Calculated properties

With DFT (PBEsol), we obtain for BaScAs [P4/nmm] a density of states N(E) averaged over approximately EF ± 0.4 eV of 1.081 states/eV per atom.

Calculations on tialite (TiAl2O5) ((100) in-plane biaxial strain of +1.5%) with DFT (PBEsol) yield a minimum optical phonon frequency ω_min at the Γ point (imaginary modes negative) of 140.5 cm^-1, an average high-frequency dielectric constant of 4.170 and a long-wavelength refractive index n∞ averaged over polarisation directions of 2.042. In the lab, unstrained TiAl2O5 (Cmcm) shows a refractive index of 2.025 (at 589 nm, least principal value).

With DFT (PBEsol), we obtain for K2Li2ThS4 (potassium lithium thorium sulfide) [C2/m, #12] a bulk modulus B0 of 33 GPa.

Calculations on Au3In2GaO6 (gold indium gallium oxide) [C2/m, #12] with SevenNet-l3i5 (machine-learned potential) yield a formation energy per atom of -1.0 eV per atom.

With HSE06 hybrid DFT, we obtain for ordered K0.25Na0.25Li0.5BeP [C2/m, #12] a formation energy per atom of -0.6 eV per atom.

Calculations on Na4AgI5 (sodium silver iodide) [Immm, #71] with HSE06 hybrid DFT yield a computed direct gap Eg,dir of 3.598 eV.

Calculations on the Fe-Pd-Pt compound Fe2PdPt [I-4m2, #119] with LAK yield a computed Eg of 0.0 eV.

With SOGGA11, we obtain for corundum-type V2O3 [R-3c, #167] (+0.8% strain applied along the [0001] axis) a density of states N(E) averaged over approximately EF ± 0.2 eV of 0.630 states/eV per atom, a spin polarisation near the Fermi level of 56.45 % and a maximum local spin moment of 1.060 Bohr magnetons. When unstrained V2O3 (R-3c) is measured, the ordered moment is 1.2 μB (for V).

With HISS, we obtain for ordered Ga0.5Al1.5NSb [Cmm2, #35] a density of states N(E) averaged over approximately EF ± 0.2 eV of 0.148 states/eV per atom.

Calculations on Ga2MgGeN4 [I-42m, #121] (-1.5% strain applied along the [001] axis) with GLLB-SC yield a computed direct gap Eg,dir of 3.659 eV.

Calculations on K2YO6Br [Fm-3m] with SCAN+rVV10 yield an average electron effective mass of 0.56 m0.

With r2SCAN meta-GGA, we obtain for B4PAsSb2 [Pmm2] (at 3 GPa) a longest center-to-vertex distance in the P coordination polyhedron of 2.040 Å and a ΔV/V of -2.257 %.

Calculations on SrVAsO6 [P312] with HSE06 hybrid DFT (remark: doubtful) yield a harmonic mean of the directional hole effective masses of 6.797 m0.

With HSE06+D3(BJ), we obtain for Nb2O2I3Br [P1] a G_VRH of 25.98 GPa, an isotropic Young's modulus in the Voigt–Reuss–Hill (VRH) scheme of 62.85 GPa, a highest Γ-point phonon frequency of the simulation cell of 516.9 cm^-1, an energy of mixing ΔE_mix (reference states: NbOBr2 and NbOI2, both in space group C2) of -0.981 meV per atom and a νH of 0.210.

With MACE-MPA-0 (machine-learned potential), we obtain for ordered GaAs0.5Sb0.5 [P3m1, #156] a volume per atom of 27 A^3/atom.

Calculations on chalcopyrite AgGaSe2 [I-42d] with GW (G0W0 from HSE06) yield a computed Eg of 1.7 eV. In the lab, it shows a band gap of 1.8 eV (chalcopyrite, 298 K, direct).

Calculations on SrAuSi (strontium gold silicide) [P-6m2, #187] with DFT (PBEsol) yield a direction-averaged resistivity scaling figure of merit (ρ0λ) of 14.77 10⁻¹⁶ Ω m², a (ρλ)_ab of 11.77 10⁻¹⁶ Ω m², a product of resistivity and electron mean free path along the c direction of 30.12 10⁻¹⁶ Ω m², a νH of 0.302, a longitudinal wave velocity of the polycrystalline aggregate of 3.885 km s⁻¹ and an isotropic aggregate VS of 2.069 km s⁻¹.

With r2SCAN meta-GGA, we obtain for ordered Ge0.875Si0.125 [Cm, #8] (+4.5% [100]/[010] shear strain) a strain energy of 6.804 meV per atom and a shear stress of 2.159 GPa.

Calculations on SrMgO4 (strontium magnesium oxide) [C2, #5] with HSE06 hybrid DFT yield a computed direct gap Eg,dir of 5.468 eV.

Calculations on Th3P4-type Ti3N4 [I-43d, #220] with DFT-LDA yield a computed direct gap Eg,dir of 0.266 eV.

With HSE06 hybrid DFT, we obtain for ordered Cs0.5KRb0.5AuP [Pm, #6] ((001) in-plane biaxial strain of -2%) a volume per atom of 31 A^3/atom.

Calculations on the Sc-Hf-Cu compound Sc2HfCu2 [P-3m1, #164] (in the Sc2HfIr2 lattice) with DFT (PBEsol) yield a density of states N(E) averaged over approximately EF ± 0.2 eV of 1.220 states/eV per atom, a Drude ħω_p (rms average over x, y and z) of 2.575 eV, a basal-plane Drude plasma energy ħω_p of 2.672 eV, an unscreened plasma frequency along c of 2.369 eV, a direction-averaged resistivity scaling figure of merit (ρ0λ) of 17.33 10⁻¹⁶ Ω m² and a product of resistivity and electron mean free path along the c direction of 20.52 10⁻¹⁶ Ω m².

With r2SCAN meta-GGA, we obtain for ferruccite (NaBF4) a minimum optical phonon frequency ω_min at the Γ point (imaginary modes negative) of 41.01 cm^-1.

With PET-OMAD-S (machine-learned potential), we obtain for the Ti-Pt-Cu compound TiPtCu [P-6m2, #187] a formation energy per atom of -0.5 eV per atom.

With PET-MAD-S 1.6 (machine-learned potential), we obtain for BiKFr2H2F4 [I4/mmm, #139] a formation energy per atom of -1.9 eV per atom.

With OFR2, we obtain for NbVF6 (niobium vanadium fluoride) [I4/mmm, #139] a magnetic moment of 0.0 Bohr magnetons per atom.

With HSE06 hybrid DFT, we obtain for Sc3LiAl2 [P4/mmm] a minimum optical phonon frequency ω_min at the Γ point (imaginary modes negative) of 118.9 cm^-1.

With DFT (PBEsol), we obtain for Ba3GaO5 [I4/mcm] a density of states N(E) averaged over approximately EF ± 0.4 eV of 1.024 states/eV per atom, a G_VRH of 33.37 GPa, an isotropic Young's modulus in the Voigt–Reuss–Hill (VRH) scheme of 87.36 GPa, a single-crystal elastic constant C11 of 111.8 GPa, a single-crystal elastic constant C12 of 49.10 GPa and a single-crystal elastic constant C13 of 59.08 GPa.

With r2SCAN meta-GGA, we obtain for the Nb-Mo compound Nb2Mo [Cmcm, #63] a density of states N(E) averaged over approximately EF ± 0.2 eV of 0.811 states/eV per atom.

Calculations on ScBaGeF [P4/nmm, #129] with DFT (PBEsol) yield a volume per atom of 24 A^3/atom.

Calculations on Cd4Mg2SeSTe4 [Cm, #8] with DFT (PBEsol) yield a bulk modulus B0 of 42 GPa.

Calculations on K2NaLiZn2Se4 [C222] with DFT (PBEsol) (remark: without LO-TO splitting) yield a highest optical phonon frequency at Γ of 393 cm^-1.